First-principles data

At the DD-RSH-CAM level, S on the O site (S_O) in low quartz (silica) shows a distance from the S atom to its nearest neighbour, O (charge +4) of 1.69 Å, a displacement of the S atom from the lattice site (charge +4) of 1.80 Å, a distance from the S atom to its nearest neighbour, O (charge +3) of 1.65 Å and a displacement of the S atom from the lattice site (charge +3) of 1.22 Å.